First-principles data

Task: estimate the DFT-PBEsol result for a Cd dopant on a Bi site (CdBi) in MnBiNbO5 (manganese bismuth niobium oxide) (P1) (substituted fraction x = 1/4) (remark: doubtful: two programs disagree under PBEsol).
Answer: substitution energy E_sub 0.31 eV

Q: What does hybrid DFT (HSE06) give for Cu substituting for Ir (next to 4 Ir and 4 Ni) in La2Ir5Ni5 (Pmmm) (1 in 10)?
A: The substitution energy E_sub is 0.67 eV.

Q: What does MACE-MPA-0 (machine-learned potential) give for Cd substituting for Sn in MoSn2 (I4/mcm) (1 in 16)?
A: The substitution energy E_sub is 0.82 eV.

Q: What does MACE-MPA-0+D3(BJ) (machine-learned potential) give for Na substituting for Cu in Cu2CdSnTe4 (I-42m) (1 in 8)?
A: The substitution energy E_sub is -0.88 eV.

Q: What does DFT (r2SCAN) give for Pd substituting for Rh (next to 3 Ir and 9 Rh) in IrRh4 (R-3m) (1 in 28)?
A: The substitution energy E_sub is 0.38 eV.

Q: What does DFT (LDA) give for a Fe dopant on a Ta site (FeTa) (site 1 of 2) in 6R-TaS2 (substituted fraction x = 1/8) (remark: doubtful: it includes the strain energy of another functional's geometry)?
A: The substitution energy E_sub is 1.87 eV.

Task: estimate the hybrid DFT (HSE06) result for a Hf dopant on a Ti site (HfTi) (site 1 of 3) in intermetallic Ti4Ni3 (R-3) (substituted fraction x = 1/16).
Answer: substitution energy E_sub 0.83 eV

Q: What does DFT (r2SCAN) give for a Cd dopant on a Hg site (CdHg) (site 2 of 3) in ordered Hg0.6Zn0.4Se (Cm) (substituted fraction x = 1/9)?
A: The substitution energy E_sub is -1.03 eV.

Task: estimate the r²SCAN+SOC result for a C dopant on a B site (CB) in La3Pt9ZnB2 (lanthanum platinum zinc boride) (P-3m1) (substituted fraction x = 1/4) (remark: doubtful: it includes the strain energy of another functional's geometry).
Answer: substitution energy E_sub 2.11 eV

Q: What does DFT-PBEsol give for a Ba dopant on a La site (BaLa) (site 1 of 2) in intermetallic LaZnSn (P6_3/mmc) (substituted fraction x = 1/12)?
A: The substitution energy E_sub is 0.47 eV.

Q: What does MACE-MPA-0 (machine-learned potential) give for a La dopant on a Ca site (LaCa) (18-fold site) in intermetallic Ca3Pt4Zn7 (P-1) (substituted fraction x = 1/6)?
A: The substitution energy E_sub is -0.67 eV.

Q: What does DFT (LDA) give for an As dopant on a Bi site (AsBi) in skippenite (Bi2Se2Te) (R-3m) (substituted fraction x = 1/14) (remark: doubtful: it includes the strain energy of another functional's geometry)?
A: The substitution energy E_sub is 0.76 eV.

Q: What does hybrid DFT (HSE06) give for a Sc dopant on an Y site (ScY) in YPtP (yttrium platinum phosphide) (P-6m2) (substituted fraction x = 1/12) (remark: doubtful: it includes the strain energy of another functional's geometry)?
A: The substitution energy E_sub is 0.66 eV.

Q: What does r²SCAN+SOC give for Si substituting for Al in Heusler ScPd2Al (Fm-3m) (1 in 8)?
A: The substitution energy E_sub is 0.61 eV.

Q: What does DFT (r2SCAN) give for a Bi dopant on a Te site (BiTe) (site 2 of 2) in ordered CdS0.25Te0.75 (Amm2) (substituted fraction x = 1/12)?
A: The substitution energy E_sub is 2.21 eV.

Q: What does optB88-vdW give for a Sn dopant on an Al site (SnAl) in Fe4AlSi3 (iron aluminum silicide) (P4/mmm) (substituted fraction x = 1/4) (remark: doubtful: it includes the strain energy of another functional's geometry)?
A: The substitution energy E_sub is 2.88 eV.

Q: What does hybrid DFT (HSE06) give for an In dopant on a Bi site (InBi) in intermetallic Ni5GaBi (P4/mmm) (substituted fraction x = 1/4)?
A: The substitution energy E_sub is 0.17 eV.

Task: estimate the DFT-PBEsol result for a Ti dopant on a Ta site (TiTa) (next to 2 Ir and 6 W) in intermetallic Ta4W3Ir (Pmmm) (substituted fraction x = 1/16).
Answer: substitution energy E_sub -0.16 eV

Task: estimate the MACE-MPA-0 (machine-learned potential) result for a Se dopant on a N site (SeN) in CN (Pnnm) (substituted fraction x = 1/32).
Answer: substitution energy E_sub 5.87 eV

Q: What does hybrid DFT (HSE06) give for a Fe dopant on a Co site (FeCo) (next to 6 Al, 2 Co and 4 Ta) in intermetallic Ta2Co3Al3 (P-4m2) (substituted fraction x = 1/12) (remark: doubtful: the cell isn't fully relaxed)?
A: The substitution energy E_sub is 0.43 eV.

Task: estimate the DFT-PBEsol result for a Fe dopant on a Rh site (FeRh) in RhP3 (rhodium phosphide) (Im-3) (substituted fraction x = 1/8).
Answer: substitution energy E_sub 0.38 eV

Task: estimate the PET-OMat-S (machine-learned potential) result for a Sn dopant on a Pt site (SnPt) in pyrite-type PtN2 (substituted fraction x = 1/8).
Answer: substitution energy E_sub 0.36 eV

Q: What does hybrid DFT (HSE06) give for a Fe dopant on a Ni site (FeNi) in intermetallic Sc2Ni (Fd-3m) (substituted fraction x = 1/8) (remark: doubtful: it includes the strain energy of another functional's geometry)?
A: The substitution energy E_sub is 2.56 eV.

Task: estimate the DFT (r2SCAN) result for Al substituting for N in AgBC4N4 (P-43m) (1 in 16).
Answer: substitution energy E_sub 3.91 eV

Task: estimate the rVV10 result for a Te dopant on a P site (TeP) (site 2 of 2) in HgP2 (mercury phosphide) (Cm) (substituted fraction x = 1/24).
Answer: substitution energy E_sub 1.21 eV

Task: estimate the PET-MAD-S 1.6 (machine-learned potential) result for Al substituting for Ge (site 9 of 11) in SnGe11 (P1) (1 in 33).
Answer: substitution energy E_sub -0.23 eV

Task: estimate the hybrid DFT (HSE06) result for a Ge dopant on a P site (GeP) in ordered In0.25Ga0.75P0.5As0.5 (P-4m2) (substituted fraction x = 1/8).
Answer: substitution energy E_sub 1.76 eV

Q: What does DFT-PBEsol give for a P dopant on a Si site (PSi) (site 3 of 4) in Ge5Si2 (Cm) (substituted fraction x = 1/12)?
A: The substitution energy E_sub is 0.44 eV.

Q: What does DFT (r2SCAN) give for a Pb dopant on an Ag site (PbAg) (site 6 of 7) in Pd5Ag7Sn3Sb (palladium silver tin antimonide) (Pm) (substituted fraction x = 1/14)?
A: The substitution energy E_sub is 0.74 eV.

Q: What does DFT-PBEsol give for B substituting for N (next to 4 Ti and 2 Zr) in ZrTi2MoN2 (P2/m) (1 in 8)?
A: The substitution energy E_sub is 3.68 eV.

Q: What does SG4 give for Zn substituting for V in V3Co (Pm-3n) (1 in 24) (remark: doubtful: it includes the strain energy of another functional's geometry)?
A: The substitution energy E_sub is 0.78 eV.

Q: What does DFT (r2SCAN) give for a Bi dopant on a Ti site (BiTi) (5-fold site) in TiO2(B) (C2/m) (substituted fraction x = 1/12)?
A: The substitution energy E_sub is 8.41 eV.